First-principles data

monoclinic Al₂N₄ScY (P2/m, monoclinic), (001) biaxial strain, ε = +2.4%
functional: WC
computed minimum direct energy gap: 0.734 eV

tetragonal AsCu₂NaTe₄ (I4̄2m, tetragonal)
functional: hybrid DFT (HSE06)
remark: doubtful
conduction-band effective mass: 0.56 mₑ